Computed values

We ran PBEsol on CaCdO2 (space group P4/mmm) and found that its cell volume per atom is 13.2 Å3/atom. We ran PW91 on MoSi2Ti (space group Pmmm) and found that its ΔE_f is -0.32 eV/atom. We ran GW (G₀W₀@PBE) on YSc2InN4 (space group P4mm) and found that its calculated bandgap is 1.20 eV. When GaInSe3 (space group Cm) is calculated with LDA, the lattice parameter along the a axis is 16.27 Å, the lattice constant b is 3.904 Å, the unit-cell edge length c is 7.606 Å, the calculated density is 5.931 g/cc, the mean NN distance is 2.515 Å and the lattice angle β of the conventional cell is 102.3 degrees.